C12H19Cl3O2 (space group P21) by r2SCAN+rVV10 → stiffness matrix element C11 16.2 GPa, stiffness matrix element C12 5.2 GPa, stiffness matrix element C13 7.6 GPa, stiffness matrix element C22 17.6 GPa, stiffness matrix element C23 3.4 GPa, stiffness matrix element C33 20.2 GPa